When Mg at the Sb position in stibnite Sb<sub>2</sub>S<sub>3</sub> (Pnma) (Wyckoff position 4c, coordinated by 6 S at an average distance of 2.84 Å) is calculated with DD-RSH-CAM (remark: this method missed its lab check), the highest stable charge is 1 e and the lowest stable charge is -1 e.

We ran DFT-HSE06 on interstitial Li in galena (PbS) (Fm-3m) (remark: a lower state may be missing; this method missed its lab check) and found that its highest stable charge is 1 e and its lowest stable charge is 0.00 e.

When Br at the As position in Al<sub>2</sub>SbAs (P-4m2) (alloy with ordered site occupancies) is calculated with DFT-HSE06 (remark: a further charge may be stable), the highest stable charge is 2 e and the lowest stable charge is 0.00 e.

When interstitial Fe in Si2CN4 (Aea2) is calculated with r²SCAN with HSE06 band edges (remark: a lower state may be missing), the highest stable charge is 2 e.

We ran r²SCAN with HSE06 band edges on Sr at the Ce position in cubic CeO<sub>2</sub> (remark: a charge may not be stable; a further charge may be stable) and found that its highest stable charge is 2 e.

When Mg in an interstitial position in AlGa<sub>3</sub>P<sub>4</sub> (P-43m) (alloy with ordered site occupancies) is calculated with r²SCAN with HSE06 band edges (remark: a further charge may be stable; a lower state may be missing), the highest stable charge is 2 e and the lowest stable charge is 0.00 e.

When Co at the Sr position in cubic TiSrO<sub>3</sub> is calculated with DD-RSH-CAM (remark: a charge may not be stable; this method missed its lab check), the highest stable charge is 3 e.

We ran DD-RSH-CAM on interstitial Ru in rhombohedral BaTiO3 (R3m) (remark: a lower state may be missing; a further charge may be stable; the carriers may be the host's own; a charge may not be stable; this method missed its lab check) and found that its highest stable charge is 6 e.

When Ba on In's site in InAlP2 (P-4m2) is calculated with DD-RSH-CAM (remark: this method missed its lab check), the highest stable charge is 1 e and the lowest stable charge is -1 e.

When Ge at the Te position in rhombohedral Bi<sub>2</sub>Te<sub>3</sub> (R-3m) (at the 6c lattice site, which has 3 bismuth and 2 tellurium atoms as neighbours (mean distance 3.36 Å)) is calculated with r²SCAN+rVV10 with HSE06 band edges (remark: a further charge may be stable; a charge may not be stable; this method missed its lab check), the highest stable charge is 4 e and the lowest stable charge is -2 e.

We ran DFT-HSE06 on Pd in an interstitial position in Al<sub>7</sub>ScN<sub>8</sub> (Cm) (alloy with ordered site occupancies) (remark: a lower state may be missing; the carriers may be the host's own; a charge may not be stable; a further charge may be stable; this method missed its lab check) and found that its highest stable charge is 4 e.

We ran DD-RSH-CAM on Cr at the Y position in rhombohedral YOF (R-3m) (remark: the carriers may be the host's own; a charge may not be stable; this method missed its lab check) and found that its highest stable charge is 3 e and its lowest stable charge is -3 e.